Simulation summary

When MnAc$_{2}$BaS$_{5}$ (I4/mcm, tetragonal) is calculated with r2SCAN+rVV10 shifted to the HSE06 gap, the long-wavelength limit of the optical refractive index n$_{∞}$ is 2.42, the optical permittivity ε$_{opt}$ is 5.85, the index of refraction at 589 nm is 2.56, the zero-frequency electronic birefringence Δn(0) is 0.020, the birefringence at a wavelength of 589 nm is 0.037 and the Abbe number (ν$_{d}$) is 12.
We ran r2SCAN+rVV10 shifted to the HSE06 gap on K2ZnGeS4 (I-4) and found that its long-wavelength limit of the optical refractive index n$_{∞}$ is 2.12, its optical permittivity ε$_{opt}$ is 4.51, its index of refraction at 589 nm is 2.21, its zero-frequency electronic birefringence Δn(0) is 0.128, its birefringence at a wavelength of 589 nm is 0.137 and its Abbe number (ν$_{d}$) is 17.
When Ba2BiAlS5 (Cmc21) is calculated with r2SCAN+rVV10 shifted to the HSE06 gap, the long-wavelength limit of the optical refractive index n$_{∞}$ is 2.46, the optical permittivity ε$_{opt}$ is 6.05, the index of refraction at 589 nm is 2.63, the zero-frequency electronic birefringence Δn(0) is 0.082, the birefringence at a wavelength of 589 nm is 0.105 and the Abbe number (ν$_{d}$) is 11.
We ran r2SCAN+rVV10 shifted to the HSE06 gap on platinum(II) sulfate (PtSO$_{4}$) (Cc, monoclinic) and found that its long-wavelength limit of the optical refractive index n$_{∞}$ is 1.87, its optical permittivity ε$_{opt}$ is 3.48, its index of refraction at 589 nm is 1.91, its zero-frequency electronic birefringence Δn(0) is 0.173, its birefringence at a wavelength of 589 nm is 0.199 and its Abbe number (ν$_{d}$) is 29.
We ran r2SCAN+rVV10 shifted to the HSE06 gap on Pb$_{2}$CaBr$_{6}$ (R-3m, rhombohedral) and found that its long-wavelength limit of the optical refractive index n$_{∞}$ is 2.07, its optical permittivity ε$_{opt}$ is 4.29, its index of refraction at 589 nm is 2.16, its zero-frequency electronic birefringence Δn(0) is 0.052, its birefringence at a wavelength of 589 nm is 0.059 and its Abbe number (ν$_{d}$) is 17.
We ran r2SCAN shifted to the HSE06 gap on CaZn$_{2}$As$_{2}$O$_{8}$ (P-1, triclinic) and found that its long-wavelength limit of the optical refractive index n$_{∞}$ is 1.72, its optical permittivity ε$_{opt}$ is 2.96, its index of refraction at 589 nm is 1.74, its zero-frequency electronic birefringence Δn(0) is 0.048, its birefringence at a wavelength of 589 nm is 0.049 and its Abbe number (ν$_{d}$) is 48.
When C11H12O5 (P1) is calculated with r2SCAN+rVV10 shifted to the HSE06 gap, the long-wavelength limit of the optical refractive index n$_{∞}$ is 1.71, the optical permittivity ε$_{opt}$ is 2.94, the index of refraction at 589 nm is 1.75, the zero-frequency electronic birefringence Δn(0) is 0.308, the birefringence at a wavelength of 589 nm is 0.338 and the Abbe number (ν$_{d}$) is 30.
We ran r2SCAN shifted to the HSE06 gap on YP3O9 (P21/m) and found that its long-wavelength limit of the optical refractive index n$_{∞}$ is 1.56, its optical permittivity ε$_{opt}$ is 2.43, its index of refraction at 589 nm is 1.57, its zero-frequency electronic birefringence Δn(0) is 0.025, its birefringence at a wavelength of 589 nm is 0.026 and its Abbe number (ν$_{d}$) is 76.